First-principles data

According to r²SCAN, Ni2CuGa [P4/mmm] has a bulk modulus of 188 GPa.
According to SevenNet-l3i5 (machine-learned potential), CrV2MoN4 [P-3m1] (ordered, space group P-3m1, 9% unlike pairs) has a bulk modulus of 306 GPa.
According to SevenNet-l3i5 (machine-learned potential), Bi2STeH2 [P-3m1] has a bulk modulus of 82 GPa.
At the PET-OMat-S (machine-learned potential) level, Pd9AuSn2 [P4/mmm] shows a bulk modulus of 147 GPa.
According to PBEsol+U, Sr2UZnO6 [Fm-3m] has a bulk modulus of 128 GPa.
At the HSE level, Ag5Cu3 [I4mm] shows a bulk modulus of 99 GPa.
At the GGA-PBEsol level, In3GaN3Sb [Amm2] shows a bulk modulus of 88 GPa.
At the HSE level, GdLa3O [P4/mmm] shows a bulk modulus of 48 GPa.
At the r²SCAN level, dizirconium carbide [P-3m1] shows a bulk modulus of 125 GPa.
At the HISS level, Sc2RuCu [Fm-3m] shows a bulk modulus of 126 GPa.
At the PET-OMAD-S (machine-learned potential) level, Nb5In3 [Cmmm] shows a bulk modulus of 141 GPa.
At the GGA-PBEsol level, Mg2HgZnSe4 [R3m] shows a bulk modulus of 52 GPa.
According to Stillinger-Weber (force field), Cd5Zn2S6Se [R3m] has a bulk modulus of 68 GPa.
At the PET-OMat-S (machine-learned potential) level, Zr2Ti2Cr3N7 [R3m] shows a bulk modulus of 223 GPa.
At the PET-OMat-S (machine-learned potential) level, ordered Sc4Sn0.5Si1.5N [Amm2] shows a bulk modulus of 93 GPa.
At the r²SCAN level, Cs3KAg2Sb2 [Pm] shows a bulk modulus of 16 GPa.